Calculated properties

r²SCAN+rVV10 run on trigonal TiTeSe (P3m1) finished: magnetic moment = 0.0 Bohr magnetons per atom
r²SCAN+rVV10 run on monoclinic AuSbTe (C2/c) finished: bulk elastic modulus = 38 GPa
r²SCAN+rVV10 run on hexagonal Sr4Be6AlSi (P-6m2) finished: shear modulus = 24 GPa, Young's modulus = 61 GPa
Boltzmann equation in r²SCAN run on tetragonal YTaRu4SnGe (P4/mmm), temperature: 300 (remark: without scattering by electrons) finished: mean phonon thermal conductivity at 300 K calculated with the r2SCAN functional = 10.2 W m-1 K-1, lowest principal lattice thermal conductivity at 300 K from the phonon Boltzmann equation with r2SCAN force constants = 8.49 W m-1 K-1, κL,max/κL,min at 300 K (r2SCAN, BTE) = 1.31
r2SCAN run on trigonal GaAlGeSiAs2 (P3m1) finished: r2SCAN Boltzmann-transport lattice thermal conductivity κl along the best-conducting direction at 300 K = 49.82 W m-1 K-1
r2SCAN run on tetragonal NaMnN2 (I-42d), no spin finished: E_form = -0.3 eV atom⁻¹
HSE06 run on ZnAlON (Pmc21) finished: magnetic moment = 0.0 Bohr magnetons per atom
r2SCAN run on BaMoO3 (P63/mmc) (remark: the magnetic order is undecided) finished: magnetic moment = 0.0 Bohr magnetons per atom
r2SCAN run on rhombohedral LiAg3Sc4S8 (R-3m), carriers: holes, per-atom: 0.05 (remark: the doped crystal may be unstable) finished: superconducting Tc at 0.05 holes/atom (r2SCAN) = 2.4 K, superconducting Tc from an anisotropic r2SCAN calculation at a hole concentration of 0.05 per atom = 2.4 K, r2SCAN electron-phonon coupling constant λ at a doping of 0.05 holes per atom = 0.68, Allen–Dynes log-average phonon frequency (0.05 holes/atom, r2SCAN) = 7.6 meV
phonons at Γ and the response to a field (r²SCAN) run on NaInSb4 (Pnma), temperature: 600, bands: hse06, carriers: electrons, doping: 19 finished: total (electronic + ionic) dielectric constant passed to AMSET = 18.3, effective polar phonon frequency in energy units = 11 meV
r2SCAN run on rhombohedral ScTi4B6C2 (R-3m), (10-17) surface finished: surface energy = 3.0 J m⁻²
r2SCAN run on δ-AuSn, (20-21) surface finished: surface energy = 0.7 J m⁻²
r2SCAN run on orthorhombic Ac2CuSbTe5 (Pnma) finished: bulk elastic modulus = 37 GPa
Boltzmann equation in r²SCAN+U+rVV10 run on beta-TiCl3 (remark: without scattering by spins) finished: smallest principal value of the lattice thermal conductivity tensor at 300 K from the Boltzmann transport equation with r²SCAN+U = 0.88 W m-1 K-1, κL,max/κL,min at 300 K from the r²SCAN+U phonon BTE = 16.34, directionally averaged lattice thermal conductivity κ_lat at 300 K from r2SCAN+U with van der Waals corrections = 5.36 W m-1 K-1
Boltzmann equation in PET-MAD, on a structure that the potential relaxed and DFT didn't run on CaPt3O6 (Cmmm), temperature: 300 finished: Tr(κL)/3 at 300 K (BTE, ML interatomic potential) = 44.67 W m-1 K-1, MLIP-BTE lattice thermal conductivity κL in the best-conducting direction at 300 K = 53.92 W m-1 K-1, min. principal κL (300 K, BTE, MLIP) = 34.29 W m-1 K-1, max/min LTC anisotropy at 300 K (MLIP-BTE) = 1.57, orientation-averaged phonon thermal conductivity at 300 K excluding phonon-isotope scattering (BTE with MLIP force constants) = 45.30 W m-1 K-1, phonon ⟨Γ/ω⟩ at 300 K (MLIP, BTE) = 0.62 %
r2SCAN run on monoclinic Li4Al8Nb3VN16 (P2_1), (100) surface finished: surface energy = 1.8 J m⁻²
LDA run on hexagonal BaNiO3 (P6_3cm) finished: density = 6.46 g/cm³, energy above the convex hull of competing phases = -118 meV per atom
r2SCAN run on SrLa2C6 (P21/c) finished: shear modulus = 37 GPa, Young's modulus = 97 GPa
r2SCAN run on rhombohedral Al4Si4C7 (R-3m), (0001) surface finished: surface energy = 1.1 J m⁻²
r²SCAN, for the best-conducting or the mean polarisation run on tetragonal NdNi2Sb2 (I4/mmm) (remark: above a zero of ε1 at 2.49 eV that is too damped to count) finished: lowest plasmon resonance energy (max-conductivity or avg. polarization) = 15.51 eV
r2SCAN run on trigonal KHf2Zr6As4Te8 (P-3m1) finished: degree of current spin polarization (negative when minority-spin dominated) = 0.00 %, smallest principal value of the plasma frequency tensor = 0.24 eV, ωp (maximum over directions) = 3.68 eV, ρλ product = 31.8 10⁻¹⁶ Ω m², resistivity times electron mean free path along the axis where the product is smallest = 21.3 10⁻¹⁶ Ω m², square root of the Fermi-surface average of v_F² = 5.50 10⁵ m/s
r²SCAN+U run on hexagonal NaMoO2 (P6_3/mmc), temperature: 300 (remark: without scattering by spins) finished: r2SCAN+U Boltzmann-transport lattice thermal conductivity κl along the highest-κ direction at 300 K = 20.28 W m-1 K-1, κl,avg (300 K, isotopically pure, BTE, r²SCAN+U) = 15.74 W m-1 K-1, κph,a (300 K, r2SCAN+U BTE) = 20.28 W m-1 K-1, κ_lat,b (300 K, BTE, r²SCAN+U) = 20.28 W m-1 K-1, κph ∥ c (300 K, BTE, r2SCAN with Hubbard U) = 3.78 W m-1 K-1
r2SCAN run on hexagonal HfO (P-62m), (21-30) surface finished: surface energy = 2.1 J m⁻²
r2SCAN run on tetragonal ordered Ge0.125Si0.875C (P-4m2) finished: E_form = -0.2 eV atom⁻¹